crystal	symmetry	case	method	remark	result
Ac$_{4}$IrCTeI	P3m1	-	r2SCAN	-	crystallographic density D$_{x}$ 8.57 g/cm3; E$_{hull}$ (compound itself excluded from the hull) 103 meV per atom; atomization energy per atom 5.07 eV per atom; DOS at E$_{F}$ 0.29 per eV per atom
MgHfS$_{3}$	R3c	-	r2SCAN	-	crystallographic density D$_{x}$ 4.79 g/cm3; E$_{hull}$ (compound itself excluded from the hull) 65 meV per atom; atomization energy per atom 5.08 eV per atom
CaSb$_{2}$S$_{4}$	C2/m	-	r2SCAN+rVV10	-	magnetization M 0.00 Bohr magnetons per atom
Al5Rh(BO3)6	P-3	-	r2SCAN	-	atomic volume 8.1 Å3/atom
ZnThF$_{6}$	R$\bar{3}$m	-	r2SCAN	-	crystallographic density D$_{x}$ 7.24 g/cm3; E$_{hull}$ (compound itself excluded from the hull) 166 meV per atom; atomization energy per atom 5.16 eV per atom
WTeSe	P$\bar{3}$m1	-	G₀W₀@r2SCAN, with spin-orbit coupling where it matters, at 300 K	-	conduction-band density of states mass from G₀W₀ 1.75 m_0
ZnSb2	P41212	(103) surface	r2SCAN+rVV10	perhaps lowered by a distortion	E$_{surf}$ 0.56 J m-2
Hf2O	P-31m	(11-21) surface	PBEsol	-	E$_{vac}$ − E$_{F}$ 3.67 eV
vanadium ditelluride	C2/m	-	r2SCAN+rVV10	-	heat of formation -0.45 eV per atom
SrHgSiS$_{4}$	Pnn2	-	r2SCAN+rVV10	-	magnetization M 0.00 Bohr magnetons per atom
La3Cu3BiSb3	R3c	temperature: 900, bands: hse06, carriers: holes, doping: 19	r2SCAN's bands fitted to HSE06's (with spin-orbit coupling)	-	band gap used in the calculation (HSE06 with spin-orbit coupling) 0.33 eV
Ag$_{4}$Bi$_{2}$O$_{5}$	Pnna	-	HSE06	-	calculated E$_{gap}$ 1.22 eV
W$_{3}$Al	Pm$\bar{3}$n	-	r2SCAN	-	calculated E$_{gap}$ 0.00 eV
ordered Na$_{0.2}$Li$_{0.8}$F	R$\bar{3}$m	-	r2SCAN	-	absolute ratio of negative- to positive-Grüneisen mode contributions to thermal expansion at 300 K, calculated with r²SCAN 0.00 %
Ra2Ni2Cu	P-3m1	(0001) surface, no spin	r2SCAN	-	E$_{surf}$ 0.22 J m-2
GaAl3N4	Pmn21	-	r2SCAN	-	shear modulus μ 128 GPa; Young's modulus E 317 GPa